DFT results

LDA run on trigonal KAgMnCl6 in P312, trigonal finished: magnetic moment = 0.3 μB per atom
HSE06 run on rhombohedral RbSmO2 in R-3m, rhombohedral, +0.75% uniaxial strain along [0001] finished: magnetic moment = 1.2 μB per atom
HSE06 run on tetragonal Ti6CoZn in I4/mmm, tetragonal finished: magnetic moment = 0.2 μB per atom
PBEsol run on hexagonal Nb2CrFe3 in P6_3/mmc, hexagonal, +2.4% uniaxial strain along [0001] finished: magnetic moment = 0.3 μB per atom
r2SCAN run on hexagonal MoFe5 in P-62m, hexagonal (remark: doubtful) finished: magnetic moment = 1.6 μB per atom
HSE06 run on rhombohedral Fe3Cu4 in R3, rhombohedral, +4.5% biaxial strain in the (10-10) plane, other dimensions held finished: magnetic moment = 1.3 μB per atom
r2SCAN run on orthorhombic Co3Ni7 in Amm2, orthorhombic finished: magnetic moment = 1.0 μB per atom
MS-PBEl run on rhombohedral MnB2SiO6 in R-3, rhombohedral finished: magnetic moment = 0.5 μB per atom
HSE06 run on tetragonal U2Pd2Sn in P4/mbm, tetragonal finished: magnetic moment = 0.9 μB per atom
HSE06 run on rhombohedral Ag3Mn3VS8 in R-3m, rhombohedral finished: magnetic moment = 0.9 μB per atom
mBEEF run on MnFe3C4 in Pmm2, on the lattice of MnFe3B4 (remark: doubtful: a control may not isolate what it is meant to, or may not be quite as described) finished: magnetic moment = 0.5 μB per atom
BLYP run on orthorhombic Cu5Fe in Cmmm, orthorhombic finished: magnetic moment = 0.4 μB per atom
vdW-DF2 run on Ba2LuRuO6 in P4/mmm, on the lattice of Sr2LuRuO6 finished: magnetic moment = 0.2 μB per atom
PBEsol run on tetragonal Np2Rh2Zn in P4/mbm, tetragonal finished: magnetic moment = 1.4 μB per atom
LDA run on orthorhombic MnPt5 in Cmmm, orthorhombic finished: magnetic moment = 0.7 μB per atom
PBEsol run on tetragonal FeCuAl in P4/nmm, tetragonal, spins up-down-up-down finished: magnetic moment = 0.0 μB per atom